{"compound": "chalcopyrite CdSiAs₂", "space_group": "I-42d, No. 122", "method": "MGGAC", "computed widest gap near the Fermi level [eV]": 1.828, "computed gap between filled and empty levels [eV]": 1.828, "experiment": "band gap 1.55 eV (chalcopyrite, at Γ)"}
{"compound": "Sc₂₅Cd₂N₂₇", "space_group": "R-3m, No. 166", "system": "far pair", "method": "PBEsol", "density of states within about 0.4 eV of the Fermi level [states/eV per atom]": 0.217, "interaction energy of the pair (negative for attraction) [eV]": -0.019}
{"compound": "SrLaAgIn", "system": "(110)-oriented film, about 8 Å thick, with Zn for the outermost In", "method": "HSE06", "density of states within about 0.2 eV of the Fermi level [states/eV per atom]": 0.662}
{"compound": "ordered MoReS₂.₅TeSe₀.₅", "space_group": "Pm, No. 6", "method": "HSE06+D3(BJ)", "density of states within about 0.4 eV of the Fermi level [states/eV per atom]": 0.284, "energy of mixing from Mo2Re2S5Te3 and Mo2Re2S5Se3 in the Pm structure [meV/atom]": -7.101}
{"compound": "Y₂PdAg", "space_group": "P4/mmm, No. 123", "method": "HSE06", "density of states within about 0.4 eV of the Fermi level [states/eV per atom]": 0.576}
{"compound": "NbSn₂S₆", "space_group": "P-31m, No. 162", "method": "rVV10", "remark": "without LO-TO splitting", "top optical phonon [cm⁻¹]": 323}
{"compound": "Ag₂RhBr₆", "space_group": "P-31m, No. 162", "system": "nanosheet, 1 layer", "method": "mBEEF", "work function [eV]": 6.75}
{"compound": "Pd6SnTe2", "space_group": "Cm", "system": "Ga substituting for Sn, 1 in 4", "method": "HSE06", "density of states within about 0.4 eV of the Fermi level [states/eV per atom]": 0.314}
{"compound": "ordered Ta₀.₅Nb₀.₅FeB", "space_group": "Amm2, No. 38", "system": "Ru at the Fe position (RuFe) (next to 1 B, 4 Fe, 1 Nb and 4 Ta), 1 in 10", "method": "r2SCAN", "density of states within about 0.4 eV of the Fermi level [states/eV per atom]": 0.345, "spin polarisation near the Fermi level [%]": -11.79, "net spin moment of the cell [μB]": 20.64, "largest spin moment on one atom [μB]": 2.724}
{"compound": "RuI₃", "space_group": "P-31m, No. 162", "system": "nanosheet, 1 layer", "method": "r²SCAN+D3(BJ)", "mean distance to the nearest neighbour [Å]": 2.681, "height between the outermost atoms [Å]": 3.058, "lattice constant a [Å]": 6.924}
{"compound": "Ca₂MnSbO₆", "space_group": "C2/m, No. 12", "system": "neutral Ca-on-Sb antisite (CaSb), 40-atom cell, from the pure elements", "method": "PBEsol", "remark": "not the ground state", "defect formation energy [eV]": -2.53}
{"compound": "Zn₂CrAl₃O₈", "space_group": "R-3m, No. 166", "system": "neutral interstitial O (Oᵢ), 28-atom cell", "method": "TASK", "net spin moment of the cell [μB]": 6, "largest spin moment on one atom [μB]": 2.863}
{"compound": "(001) NiCuAl surface", "space_group": "Cmcm, No. 63", "system": "7.6 Å film", "method": "HSE12s", "computed band gap [eV]": 0.00}
{"compound": "CsAgSnCl6", "space_group": "P312", "system": "(11-20) surface, 10.2 Å film", "method": "HSEsol", "ionization potential [eV]": 7.28}
{"compound": "Zr₃IrRhNiAl₃", "space_group": "P3, No. 143", "system": "neutral Zr-on-Al antisite (ZrAl), 27-atom cell", "method": "TASK", "density of states within about 0.4 eV of the Fermi level [states/eV per atom]": 0.480}
{"compound": "(101) α″-Fe₈N surface", "system": "8.3 Å film", "method": "r2SCAN", "density of states within about 0.2 eV of the Fermi level [states/eV per atom]": 0.577, "spin polarisation near the Fermi level [%]": -50.12, "largest spin moment on one atom [μB]": 3.091}
{"compound": "ordered PbSn₄Se₂.₅Te₂.₅", "space_group": "P1, No. 1", "system": "Sb at the Te position (SbTe) (site 2 of 5), 1 in 10", "method": "HSE06", "computed gap between filled and empty levels [eV]": 0.000}
{"compound": "Nb6CuP2", "space_group": "P-62m", "method": "HSE06", "computed band gap [eV]": 0.00}
{"compound": "(110) MgZrCo₂ surface", "space_group": "Fm-3m, No. 225", "system": "4.3 Å film", "method": "HSE06", "work function [eV]": 3.76}
{"compound": "Ga4TeSeS2", "space_group": "Pm", "method": "mTASK", "remark": "doubtful", "mean electron mass [electron masses]": 0.45}
{"compound": "NpSi₂", "space_group": "C2/c, No. 15", "system": "Ta at the Np position (TaNp), 1 in 8", "method": "MACE-MPA-0 (machine-learned potential)", "substitution energy [eV]": 1.59}
{"compound": "(110) La₂Se₃ surface", "space_group": "P2₁/m, No. 11", "system": "11.3 Å film", "method": "r2SCAN", "surface energy [J/m²]": 0.62}
{"compound": "Nb2CSb", "space_group": "R-3m", "method": "r2SCAN", "lattice constant a [Å]": 3.349, "lattice constant c [Å]": 20.03, "density [g/cm³]": 8.182, "mean distance to the nearest neighbour [Å]": 2.402, "shortest distance between two atoms [Å]": 2.209}
{"compound": "(100) Ga₂STe₂ surface", "space_group": "Imm2, No. 44", "system": "12.3 Å film", "method": "SG4", "remark": "doubtful: it includes the strain energy of another functional's geometry", "surface energy [J/m²]": 0.34}
{"compound": "Li2O", "space_group": "P42/mnm", "system": "(001) surface, 4.6 Å film", "method": "PBEsol", "surface energy [J/m²]": 1.27}
{"compound": "(100) ordered CdSn₀.₅Si₀.₅P₂ surface", "space_group": "I-4, No. 82", "system": "14.4 Å film", "method": "HISS", "computed band gap [eV]": 1.80}
{"compound": "WPd3Cu2", "space_group": "P4/mmm", "system": "(110) surface, 7.8 Å film", "method": "MACE-MPA-0 (machine-learned potential)", "surface energy [J/m²]": 1.79}
{"compound": "W3GaAl3Ge2", "space_group": "C2", "system": "Cd substituting for Al (next to 3 Ga, 2 Ge and 5 W), 1 in 9", "method": "N12", "density of states within about 0.4 eV of the Fermi level [states/eV per atom]": 0.326}
{"compound": "(010) Sr₄Cu₂Al₃ surface", "space_group": "C2/m, No. 12", "system": "8.0 Å film", "method": "HSE06", "remark": "doubtful: it includes the strain energy of another functional's geometry", "surface energy [J/m²]": 0.71}
{"compound": "MgCd₄HgS₆", "space_group": "Cm, No. 8", "system": "neutral S vacancy (VS) (site 4 of 6), 36-atom cell", "method": "PBEsol0", "computed widest gap near the Fermi level [eV]": 3.041, "computed gap between filled and empty levels [eV]": 3.041}
{"compound": "BiP", "space_group": "P2/m, No. 10", "system": "neutral Bi vacancy (VBi), 32-atom cell, Bi-rich", "method": "PBEsol", "defect formation energy [eV]": 1.40}
{"compound": "(11-20) CaRu₂O₆ surface", "space_group": "P-31m, No. 162", "system": "10.4 Å film", "method": "r²SCAN+D3(BJ)", "ionization potential [eV]": 5.38}